{"formula": "K4OsO4", "sg": "I4/m", "xc": "r2SCAN", "magnetization M [μB per atom]": 0.0}
{"formula": "CsNiPu2S4", "sg": "Cmcm", "xc": "r2SCAN", "magnetization M [μB per atom]": 1.1}
{"formula": "Ti4Ni3", "sg": "R-3", "xc": "r2SCAN", "magnetization M [μB per atom]": 0.0}
{"formula": "Rb3LiMn2Cl8", "sg": "P-3m1", "xc": "r2SCAN+U+rVV10", "magnetization M [μB per atom]": 0.0}